DFT results

- Cl-covered Si(001)-2×1, strained by +3.0% in its plane, reaction GeH4(g) + Cl* → H* + GeH3Cl(g) (exchange with a surface group; the two bonds swap partners) at a surface Si atom, 2.51 nm² cell: transition-state theory on ωB97M-V//r2SCAN+rVV10 with a CCSD(T) cluster correction (remark: not checked against measurements) log10 of the reaction rate per free site in s⁻¹ from the gas at 1 Torr and 400 °C -8.4, log10 of the reaction rate per free site in s⁻¹ from the gas at 1 Torr and 600 °C -5.7, log10 of the reaction rate per free site in s⁻¹ from the gas at 1 Torr and 800 °C -3.9, log10 of the reaction rate per free site in s⁻¹ from the gas at 1 Torr and 1000 °C -2.7
- HfF$_{4}$(100) surface, ligand transfer F* + SiHCl(CH3)2 → Cl* + SiHF(CH3)2, which hands Cl to a top Hf atom (originally bonded to 6 F), 1.52 nm² cell: transition-state theory on rev-vdW-DF2//r2SCAN+rVV10 (remark: r2SCAN+rVV10 missed its lab check on barriers) log10 of the reaction rate per free site (s⁻¹) from the gas at 1 Torr and 150 °C -1.1, log10 of the reaction rate per free site (s⁻¹) from the gas at 1 Torr and 250 °C -1.0, log10 of the reaction rate per free site (s⁻¹) from the gas at 1 Torr and 350 °C -0.8, base-10 logarithm of the forward rate constant in s⁻¹ at 150 °C, with the adsorbed state as the initial state 2.7, base-10 logarithm of the forward rate constant in s⁻¹ at 250 °C, with the adsorbed state as the initial state 4.5, base-10 logarithm of the forward rate constant in s⁻¹ at 350 °C, with the adsorbed state as the initial state 5.7